Calculated properties

Compound & Space group & System & Theory & Result \\
\hline
VMo3S2Se6 & P3m1 & - & rVV10 & c13 13.64 GPa; c33 54.37 GPa; c44 12.18 GPa; maximum atom-resolved spin moment 0.907 μ_B; polycrystalline Poisson's ratio ν (Hill average) 0.254 \\
HgAcO6I & P312 & under biaxial strain of -3% in the (0001) plane & HSE06 & theoretical smallest valence-to-conduction band gap at the same k-point 3.310 eV \\
Zn2CdMgO4 & Pmm2 & - & PBEsol & G_VRH 33.32 GPa; Hill Young's modulus EH 91.86 GPa; polycrystalline Poisson's ratio ν (Hill average) 0.379; isotropic aggregate VP 5.618 km/s; polycrystalline transverse sound velocity 2.483 km/s \\
LaRu2SiAs & I4mm & at 6 GPa & HISS+SOC & theoretical band gap 0.00 eV \\